Simulation summary

1. ZrVSi (P4/nmm): DFT (r2SCAN) formation energy per atom -0.81 eV atom⁻¹
2. F–Si–O–Si(NH)–Br surface dimer (strain ε = +2%): DFT (PBE) strain and steric energy 0.65 eV per dimer, ionisation energy 5.49 eV